| Compound | System | Functional | Remark | ¹⁷O QCC (C_Q) [MHz] | EFG asymmetry parameter η |
|---|---|---|---|---|---|
| a-InGaZnO4 | O atom (bonded to 3 In; 3.59 Å from the defect) at an O vacancy (charge +2; the missing O was bonded to 2 In, 1 Ga and 1 Zn; nearest metals In at 2.3 Å, In at 2.3 Å, Zn at 2.5 Å, Ga at 2.9 Å and Ga at 3.2 Å) | DFT (r2SCAN) | such values missed their lab check; a learned potential made the glass | 5.36 | 0.56 |